Computed values

1. rhombohedral silver bismuth disulfide (AgBiS₂) (space group R3̄m), face: (0 0 1), rich: S: r2SCAN+rVV10 (001) surface energy for the lowest-energy termination under the most S-rich conditions 0.46 J/m2, electron work function of the energetically most favourable (001) termination at the sulfur-rich extreme 6.28 eV